{"compound": "AgAuLa3", "space_group": "Cmcm", "method": "DFT (r2SCAN)", "elastic constant (C11) [GPa]": 74.0, "elastic constant (C12) [GPa]": 32.4, "elastic constant (C13) [GPa]": 35.8, "elastic constant (C22) [GPa]": 59.4, "elastic constant (C23) [GPa]": 32.4, "elastic constant (C33) [GPa]": 74.0}
{"compound": "CaN2Zn2", "space_group": "P-3m1", "method": "DFT (r2SCAN)", "elastic constant (C11) [GPa]": 267, "elastic constant (C12) [GPa]": 70.5, "elastic constant (C13) [GPa]": 79.9, "elastic constant (C33) [GPa]": 224, "elastic constant (C44) [GPa]": 91.5, "elastic constant (C14) [GPa]": -14.8}
{"compound": "P2PdSn4", "space_group": "P2/m", "method": "r2SCAN+rVV10", "elastic constant (C44) [GPa]": 21.1, "elastic constant (C55) [GPa]": 35.5, "elastic constant (C66) [GPa]": 23.9, "elastic constant (C15) [GPa]": -22.8, "elastic constant (C25) [GPa]": -7.8, "elastic constant (C35) [GPa]": -9.4}
{"compound": "NaLiPuCl6", "space_group": "P-31c", "method": "r2SCAN+rVV10", "elastic constant (C11) [GPa]": 40.1, "elastic constant (C12) [GPa]": 18.0, "elastic constant (C13) [GPa]": 14.6, "elastic constant (C33) [GPa]": 30.4, "elastic constant (C44) [GPa]": 11.5, "elastic constant (C15) [GPa]": 2.7}
{"compound": "Ni3PtZn4", "space_group": "Pmmm", "method": "DFT (r2SCAN)", "elastic constant (C44) [GPa]": 85.7, "elastic constant (C55) [GPa]": 108, "elastic constant (C66) [GPa]": 111}
{"compound": "F13Hf2Na5", "space_group": "C2/m", "method": "DFT (r2SCAN)", "elastic constant (C44) [GPa]": 17.6, "elastic constant (C55) [GPa]": 29.9, "elastic constant (C66) [GPa]": 16.5, "elastic constant (C15) [GPa]": 5.9, "elastic constant (C25) [GPa]": 1.4, "elastic constant (C35) [GPa]": 0.6}
{"compound": "Ge2NiRuY", "space_group": "I-4m2", "method": "DFT (r2SCAN)", "elastic constant (C11) [GPa]": 217, "elastic constant (C12) [GPa]": 101, "elastic constant (C13) [GPa]": 103, "elastic constant (C33) [GPa]": 211, "elastic constant (C44) [GPa]": 79.0, "elastic constant (C66) [GPa]": 95.6}
{"compound": "Mo2Pd3Pt", "space_group": "Pmm2", "method": "DFT (r2SCAN)", "elastic constant (C44) [GPa]": 155, "elastic constant (C55) [GPa]": 72.7, "elastic constant (C66) [GPa]": 148}
{"compound": "AsO5ScSr", "space_group": "C2/c", "method": "DFT (r2SCAN)", "elastic constant (C44) [GPa]": 23.3, "elastic constant (C55) [GPa]": 59.5, "elastic constant (C66) [GPa]": 37.7, "elastic constant (C15) [GPa]": 28.4, "elastic constant (C25) [GPa]": -0.4, "elastic constant (C35) [GPa]": -21.6}
{"compound": "ScGaAl2O6", "space_group": "C2/c", "method": "DFT (r2SCAN)", "elastic constant (C44) [GPa]": 114, "elastic constant (C55) [GPa]": 93.2, "elastic constant (C66) [GPa]": 62.6, "elastic constant (C15) [GPa]": 10.1, "elastic constant (C25) [GPa]": 20.5, "elastic constant (C35) [GPa]": -7.5}
{"compound": "GeNi7", "space_group": "P-6m2", "method": "DFT (r2SCAN)", "elastic constant (C11) [GPa]": 336, "elastic constant (C12) [GPa]": 136, "elastic constant (C13) [GPa]": 149, "elastic constant (C33) [GPa]": 331, "elastic constant (C44) [GPa]": 60.2}
{"compound": "Ag2S2O7 (silver pyrosulfate)", "space_group": "P-1", "method": "DFT (r2SCAN)", "elastic constant (C44) [GPa]": 11.4, "elastic constant (C55) [GPa]": 14.2, "elastic constant (C66) [GPa]": 9.3, "elastic constant (C14) [GPa]": -0.2, "elastic constant (C15) [GPa]": -1.0, "elastic constant (C16) [GPa]": -2.9}
{"compound": "La4CuTe3", "space_group": "Cmmm", "method": "r2SCAN+rVV10", "elastic constant (C11) [GPa]": 91.4, "elastic constant (C12) [GPa]": 23.7, "elastic constant (C13) [GPa]": 59.9, "elastic constant (C22) [GPa]": 126, "elastic constant (C23) [GPa]": 22.0, "elastic constant (C33) [GPa]": 87.0}
{"compound": "CaMn2O5S2Sr3", "space_group": "I-4m2", "method": "DFT (r2SCAN)", "elastic constant (C11) [GPa]": 193, "elastic constant (C12) [GPa]": 72.0, "elastic constant (C13) [GPa]": 49.1, "elastic constant (C33) [GPa]": 136, "elastic constant (C44) [GPa]": 13.5, "elastic constant (C66) [GPa]": 67.5}
{"compound": "C20H14F4I2N2O4", "space_group": "P-1", "method": "r2SCAN+rVV10", "elastic constant (C45) [GPa]": 5.2, "elastic constant (C46) [GPa]": -2.3, "elastic constant (C56) [GPa]": -0.8}
{"compound": "K2U2O7", "space_group": "P21/c", "method": "DFT (r2SCAN)", "elastic constant (C44) [GPa]": 33.5, "elastic constant (C55) [GPa]": 34.8, "elastic constant (C66) [GPa]": 39.9, "elastic constant (C15) [GPa]": -8.6, "elastic constant (C25) [GPa]": -23.9, "elastic constant (C35) [GPa]": -21.4}
{"compound": "C3Hf8N4", "space_group": "C2/m", "method": "DFT (r2SCAN)", "elastic constant (C11) [GPa]": 504, "elastic constant (C12) [GPa]": 120, "elastic constant (C13) [GPa]": 122, "elastic constant (C22) [GPa]": 492, "elastic constant (C23) [GPa]": 120, "elastic constant (C33) [GPa]": 490}
{"compound": "Ba3O9ScZr2", "space_group": "P-3m1", "method": "DFT (r2SCAN)", "elastic constant (C11) [GPa]": 258, "elastic constant (C12) [GPa]": 88.8, "elastic constant (C13) [GPa]": 97.4, "elastic constant (C33) [GPa]": 252, "elastic constant (C44) [GPa]": 92.8, "elastic constant (C14) [GPa]": -11.2}
{"compound": "PtSiYb", "space_group": "Pnma", "method": "DFT (r2SCAN)", "elastic constant (C44) [GPa]": 72.1, "elastic constant (C55) [GPa]": 46.6, "elastic constant (C66) [GPa]": 41.0}
{"compound": "AlInN2Sc4", "space_group": "P-6m2", "method": "DFT (r2SCAN)", "elastic constant (C11) [GPa]": 222, "elastic constant (C12) [GPa]": 61.0, "elastic constant (C13) [GPa]": 51.0, "elastic constant (C33) [GPa]": 227, "elastic constant (C44) [GPa]": 73.9}
{"compound": "GeSi15", "space_group": "P1", "method": "DFT (r2SCAN)", "elastic constant (C11) [GPa]": 194, "elastic constant (C12) [GPa]": 32.1, "elastic constant (C13) [GPa]": 60.4, "elastic constant (C22) [GPa]": 194, "elastic constant (C23) [GPa]": 60.4, "elastic constant (C33) [GPa]": 165}
{"compound": "CuC3H6S3I", "space_group": "P-1", "method": "r2SCAN+rVV10", "elastic constant (C44) [GPa]": 7.2, "elastic constant (C55) [GPa]": 4.8, "elastic constant (C66) [GPa]": 7.9, "elastic constant (C14) [GPa]": -2.1, "elastic constant (C15) [GPa]": -0.8, "elastic constant (C16) [GPa]": 0.4}
{"compound": "AsCaMgSbSr", "space_group": "Cmc21", "method": "r2SCAN+rVV10", "elastic constant (C44) [GPa]": 21.1, "elastic constant (C55) [GPa]": 35.0, "elastic constant (C66) [GPa]": 39.3}
{"compound": "RhY5", "space_group": "C2/m", "method": "DFT (r2SCAN)", "elastic constant (C44) [GPa]": 24.5, "elastic constant (C55) [GPa]": 25.1, "elastic constant (C66) [GPa]": 28.1, "elastic constant (C15) [GPa]": -0.3, "elastic constant (C25) [GPa]": -6.2, "elastic constant (C35) [GPa]": 4.0}